When monoclinic Na$_{2}$LaSbTe$_{2}$S$_{2}$ (P2/m) is calculated with DFT-PBEsol (remark: doubtful), the directional harmonic mean hole mass ⟨1/m$_{h}$*⟩⁻¹ is 0.457 mₑ.

When monoclinic CdZn$_{3}$S$_{3}$Te (Cm) is calculated with BEEF-vdW (remark: doubtful), the directional harmonic mean hole mass ⟨1/m$_{h}$*⟩⁻¹ is 0.472 mₑ.

We ran DFT-PBEsol on cubic LiTaRuSi (F$\bar{4}$3m) and found that its directional harmonic mean hole mass ⟨1/m$_{h}$*⟩⁻¹ is 0.610 mₑ, its polycrystalline shear modulus in the Voigt-Reuss-Hill approximation is 98.41 GPa, its Young's modulus (Voigt–Reuss–Hill average) is 253.8 GPa, its C11 is 280.0 GPa and its C12 is 161.3 GPa.

We ran DFT-HSE06 on monoclinic Rb$_{2}$CaZn$_{2}$Se$_{4}$ (C2/m) (remark: doubtful) and found that its directional harmonic mean hole mass ⟨1/m$_{h}$*⟩⁻¹ is 0.831 mₑ.

We ran HSE03 on orthorhombic elemental sulfur (C222$_{1}$) and found that its directional harmonic mean hole mass ⟨1/m$_{h}$*⟩⁻¹ is 1.094 mₑ.

When monoclinic CsTiTe$_{2}$ (C2/c) is calculated with DFT-r2SCAN (remark: doubtful), the directional harmonic mean hole mass ⟨1/m$_{h}$*⟩⁻¹ is 4.426 mₑ.

We ran DFT-PBEsol on monoclinic K₂CeAg₂S₄ (C2/m, no. 12) (remark: doubtful) and found that its directional harmonic mean hole mass ⟨1/m$_{h}$*⟩⁻¹ is 1.062 mₑ.

We ran r2SCAN+D3(BJ) on tetragonal Cu$_{2}$Bi$_{2}$O$_{2}$SSe (P4mm) and found that its directional harmonic mean hole mass ⟨1/m$_{h}$*⟩⁻¹ is 0.647 mₑ.